First-principles data

CuHf2N3 in R-3m, no. 166 was studied in DFT (r2SCAN), where its formation energy from the elements equals -1.43 eV/atom. Within r2SCAN+U, CrV2O6 in P42nm, no. 102 is found to have a formation energy from the elements of -2.36 eV/atom. Ba2ThO4 in I4/mmm, no. 139 was studied in hybrid DFT (HSE06), where its calculated minimum direct band gap equals 4.47 eV, its ρ equals 6.73 g/cm^3 and its signed distance to the hull of all other phases (positive above) equals 79 meV per atom. FeAlF5 in Immm, no. 71 was studied in DFT (PBE), where its formation energy from the elements equals -2.81 eV/atom.